NaLi3Ba2As3 [P-62m] by r2SCAN+rVV10 => minimum plasma energy over polarizations 0.62 eV, solar absorptance of a flat surface 71 %, plasmonic quality factor −ε_1/ε_2 at 1550 nm 0.00, reflectance (1550 nm) 32 %, polarised reflectance contrast ΔR at 1550 nm 49 points
CsSe [P63/m] by r²SCAN => magnetic moment per atom 0.00 μB per atom
CsZnP [P-6m2] by r2SCAN+rVV10 => mass per unit volume 4.59 g cm⁻³, energy above the lowest-energy combination of other phases -82 meV/atom, cohesive energy of the solid 2.56 eV per atom
NaAs [P21/c] by r²SCAN => mass per unit volume 3.47 g cm⁻³, energy above the lowest-energy combination of other phases -27 meV/atom, cohesive energy of the solid 2.49 eV per atom
CaNiAs [I41md] by r²SCAN => magnetic moment per atom 0.00 μB per atom
Au3TaTe4 [P-43m] by r²SCAN => theoretical band gap E_g 1.33 eV
K2SeO3 [P-3] by r²SCAN => static ε_r 6.2
HfMoSi [Pnma] by r²SCAN => theoretical band gap E_g 0.00 eV
Cs2Ni(NO3)4 [P-1] by r2SCAN+U => E_f -0.90 eV per atom
Mg2IrH2 [Cmmm] by isotropic Eliashberg theory in r2SCAN => isotropic Eliashberg T_c 0.0 K
HgMoO4 [C2/c] by HSE => theoretical smallest direct gap 3.84 eV
inverse perovskite Ca3TlN by r²SCAN => magnetic moment per atom 0.00 μB per atom